Crystal	Space group	System	Theory	Remark	Result
Ti2NAs	R3m	-	HSE06	-	formation energy -1.37 eV per atom
AlMo4 intermetallic	I4/m	-	PET-MAD-S 1.6 (machine-learned potential)	-	volume 15.5 Å³ per atom
Co2Ni2AsP	Imma	-	MACE-MPA-0 (machine-learned potential)	-	volume 11.9 Å³ per atom
TiMo4AlC2	P-6m2	-	r²SCAN	-	density of states within about 0.2 eV of the Fermi level 0.540 states/eV per atom
Hg2Zn3S3Te2	Cm	-	Stillinger-Weber (force field)	-	volume 24.9 Å³ per atom
CuIn2Sn2 intermetallic	Fmm2	-	SOGGA	-	volume 22.2 Å³ per atom
MoPd5 intermetallic	P-62m	-	r²SCAN	-	calculated band gap 0.00 eV
iridium nickel zinc boride IrNi2ZnB	P4/mmm	-	OFR2	-	formation energy -0.15 eV per atom
Ba2SnPbO6	R3	-	r²SCAN	-	volume 16.8 Å³ per atom
Zn5S2SeTe2	Cm	under biaxial strain of +1% in the (001) plane	r2SCAN+rVV10	-	calculated band gap 1.56 eV
NiCu2Sn intermetallic	Amm2	-	LDA	-	density of states within about 0.2 eV of the Fermi level 0.447 states/eV per atom
CGe2Pb4Si	I-42m	-	r²SCAN	-	density 7.592 g/cm³; mean distance to the nearest neighbour 2.491 Å; lattice constant a 6.063 Å; lattice constant c 12.07 Å; mean distance from Si to its nearest neighbour 2.746 Å; mean distance from Pb to its nearest neighbour 2.352 Å
Cd5SeTe4	I-4m2	-	Stillinger-Weber (force field)	without LO-TO splitting	highest zone-center phonon frequency 237 cm⁻¹
AuPdSn intermetallic	F-43m	constrained to the AuInSn lattice	HSE06	-	density of states within about 0.2 eV of the Fermi level 0.419 states/eV per atom; mean Fermi velocity 10.24 10⁵ m/s
AgAlSiSe4	I-4	uniaxial [001] strain of +2%	r²SCAN	-	lowest optical phonon at the zone centre (negative if imaginary) 51.28 cm⁻¹; mean electronic relative permittivity 6.213; long-wavelength refractive index (mean over directions) 2.493; birefringence (extraordinary less ordinary index) -0.022
IrCuZnSn intermetallic	I-4m2	-	HSE06	-	elastic Debye temperature 312.5 K
CaZnAgIn intermetallic	F-43m	-	HSE06	-	elastic constant C44 32.21 GPa; Poisson's ratio (Hill average) 0.312; longitudinal speed of sound in a polycrystal 3.579 km/s; transverse speed of sound in a polycrystal 1.871 km/s; elastic Debye temperature 224.6 K
zirconium titanium silicide ZrTiSi	P4/nmm	-	WC	-	formation energy -0.82 eV per atom
SrSnP2O8	C2/m	-	SevenNet-l3i5 (machine-learned potential)	-	shear modulus (Hill average) 40.62 GPa; Young's modulus (Hill average) 101.0 GPa; Poisson's ratio (Hill average) 0.243; longitudinal speed of sound in a polycrystal 5.514 km/s; transverse speed of sound in a polycrystal 3.214 km/s; elastic Debye temperature 441.0 K
TlGa3Te4S4	P1	-	N12	-	formation energy -0.04 eV per atom
TaWRu6 intermetallic	P4/mmm	-	HSE06	-	density of states within about 0.2 eV of the Fermi level 0.806 states/eV per atom
Cr2N (chromium heminitride)	P63/mmc	-	revTPSS	-	density of states within about 0.2 eV of the Fermi level 1.007 states/eV per atom
Cd2ZnSeTeS	Cc	-	PET-MAD-S 1.6 (machine-learned potential)	-	volume 27.3 Å³ per atom
AgZnPO4 (silver zinc phosphate)	I-4	-	r²SCAN	without LO-TO splitting	highest zone-center phonon frequency 1004 cm⁻¹